Formula & Space group & Theory & Remark & SiO2–SnO2 mixing energy (Ibam endmembers as reference) [meV/atom] \\
\hline
Sn5SiO12 & Cm & DFT (r2SCAN) & doubtful: the cell and its end members may not have kept one structure & 55.08 \\